Simulation summary

Au2HPS4 [No. 1] was studied in PBEsol, where its static dielectric constant ε_0 equals 7.7.